Computed values

Calculations on the reaction O-[C5H15N2Si]* + HfCl4 → O-HfCl3* + [C5H15N2Si]Cl at a full inhibitor layer of tris(dimethylamino)(methyl)silane (bound by SiMe(NMe2)3 + H* → SiC5H15N2* + C2H7N; 1.4 per nm²), less one molecule per cell, on amorphous SiO2 surface with an OH density of 4.1 nm⁻² (cell footprint 1.45 nm², gas pressure set to 10 Pa) with transition-state theory on rev-vdW-DF2//r2SCAN+rVV10 (remark: not checked against measurements; one patch of a glass that a learned potential made; the slab has a lower form; with estimated vibrations) yield a log10 of the rate constant of the reaction from the adsorbed state in s⁻¹ (250 °C) of -4.1.
Calculations on the reaction Mo(CO)6 → Mo(CO)5* + CO* at a full inhibitor layer of methanesulfonic acid (bound by MeSO3H → CH3SO3* + ½ H2; 6.1 per nm²) on clean W(110) surface (cell footprint 1.48 nm², gas pressure set to 10 Pa) with transition-state theory on rev-vdW-DF2//r2SCAN+rVV10 (remark: not checked against measurements; from a constrained structure, not a true saddle; with estimated vibrations) yield a log10 of the rate constant of the reaction from the adsorbed state in s⁻¹ (250 °C) of -65.7.
Calculations on the reaction HfCl4 → HfCl3* + Cl* at a full inhibitor layer of butylamine (bound by BuNH2 + OH* → C4H10N* + H2O; 4.2 per nm²), less one molecule per cell, on amorphous HfO2 with 6.7 OH per nm² (1.19 nm² cell, gas at 10 Pa) with transition-state theory on ωB97M-V//r2SCAN+rVV10 (remark: not checked against measurements; an unconfirmed saddle; one patch of a glass that a learned potential made; with estimated vibrations) yield a log10 of the rate constant of the reaction from the adsorbed state in s⁻¹ (250 °C) of 8.7.
Calculations on the reaction [C4H7O]* + Ru(dmbd)(CO)3 → [C4H7O]Ru(dmbd)(CO)2* + CO (Ru(dmbd)(CO)3 = tricarbonyl(2,3-dimethylbutadiene)ruthenium) at a full inhibitor layer of butanal (bound by butanal → C4H7O* + ½ H2; 3.8 per nm²), less one molecule per cell, on clean Ru(0001) surface (cell footprint 1.57 nm², gas pressure set to 10 Pa) with transition-state theory on rev-vdW-DF2//r2SCAN+rVV10 (remark: not checked against measurements; a spectator ligand has slipped on or left its metal; with estimated vibrations) yield a log10 of the rate constant of the reaction from the adsorbed state in s⁻¹ (250 °C) of 4.4.
With transition-state theory on ωB97M-V//r2SCAN+rVV10, we obtain for the reaction [C5H7O2]* + TiCl4 → Cl* + [C5H7O2]TiCl3 at a full inhibitor layer of acetylacetone (enol) (bound by Hacac + NH2* → C5H7O2* + NH3; 3.4 per nm²), less one molecule per cell, on a-Si3N4 slab terminated by NH2 (4.3 nm⁻²) and NH (4.3 nm⁻²) (cell footprint 1.16 nm², gas pressure set to 10 Pa) (remark: not checked against measurements; its edge-sharing tetrahedra may be unusually reactive; one patch of a glass that a learned potential made; the slab has a lower form; with estimated vibrations) a log10 of the rate constant of the reaction from the adsorbed state in s⁻¹ (250 °C) of -12.5.
With transition-state theory on HSE06-D3(BJ)//r2SCAN+rVV10, we obtain for the reaction O-H* + Ru(cymene)(chd) → O-Ru(chd)(cymene·H)* (Ru(cymene)(chd) = (1,3-cyclohexadiene)(p-cymene)ruthenium) on amorphous Al2O3 surface with an OH density of 7.2 nm⁻² (cell footprint 1.11 nm², gas pressure set to 10 Pa) (remark: r2SCAN+rVV10 missed its lab check on sticking probabilities; a lower path may exist; an approximate top, which may be no true saddle; crowded by its periodic images; includes a surface proton's move; one patch of a glass that a learned potential made; the slab has a lower form) a log10 of the rate constant of the reaction from the adsorbed state in s⁻¹ (250 °C) of -9.8.
Calculations on the reaction Hf(NMe2)4 → Hf(NMe2)3* + NMe2* (Hf(NMe2)4 = tetrakis(dimethylamido)hafnium) at a full inhibitor layer of aniline (bound by aniline → C6H6N* + ½ H2; 2.6 per nm²) on clean Mo(110) surface (cell footprint 1.54 nm², gas pressure set to 10 Pa) with transition-state theory on optB88-vdW//r2SCAN+rVV10 (remark: not checked against measurements; from a constrained structure, not a true saddle; with estimated vibrations) yield a log10 of the rate constant of the reaction from the adsorbed state in s⁻¹ (250 °C) of -21.5.
Calculations on the reaction [C2H5O]* + Ru(EtCp)2 → EtCp* + [C2H5O]Ru(EtCp) (Ru(EtCp)2 = bis(ethylcyclopentadienyl)ruthenium) at a full inhibitor layer of ethanol (bound by EtOH + OH* → C2H5O* + H2O; 5.6 per nm²), less one molecule per cell, on Cu2O(100) with 5.6 bridging OH/nm² (model of native copper oxide) (cell footprint 1.43 nm², gas pressure set to 10 Pa) with transition-state theory on optB88-vdW//r2SCAN+rVV10 (remark: not checked against measurements; from a constrained structure, not a true saddle; with estimated vibrations) yield a log10 of the rate constant of the reaction from the adsorbed state in s⁻¹ (250 °C) of -31.3.
Calculations on the reaction Si-H* + Si2Cl6 → Si-Si(SiCl3)Cl2* + HCl on Si(100)-2×1:H, with a single H on every dimer atom (cell footprint 1.18 nm², gas pressure set to 10 Pa) with transition-state theory on rev-vdW-DF2//r2SCAN+rVV10 (remark: this method missed its lab check on sticking probabilities; with estimated vibrations) yield a log10 of the rate constant of the reaction from the adsorbed state in s⁻¹ (250 °C) of -3.4.
With transition-state theory on ωB97M-V//r2SCAN+rVV10, we obtain for the reaction Ge-H* + SiMe3(NMe2) → Ge-NMe2* + SiHMe3 (SiMe3(NMe2) = (dimethylamino)trimethylsilane) on Ge(100)-2×1:H, with a single H on every dimer atom (cell footprint 1.28 nm², gas pressure set to 10 Pa) (remark: r2SCAN+rVV10 missed its lab check on sticking probabilities; with estimated vibrations) a log10 of the rate constant of the reaction from the adsorbed state in s⁻¹ (250 °C) of -6.2.
With transition-state theory on ωB97M-V//r2SCAN+rVV10, we obtain for the reaction O-[C5H13O2Si]* + MoO2Cl2 → O-MoOCl2(O[C5H13O2Si])* at a full inhibitor layer of trimethoxy(propyl)silane (bound by Si(nPr)(OMe)3 + H* → SiC5H13O2* + CH4O; 2.0 per nm²) on amorphous TiO2 with 4.1 OH per nm² (1.46 nm² cell, gas at 10 Pa) (remark: not checked against measurements; an unconfirmed saddle; one patch of a glass that a learned potential made; with estimated vibrations) a log10 of the rate constant of the reaction from the adsorbed state in s⁻¹ (400 °C) of -2.6.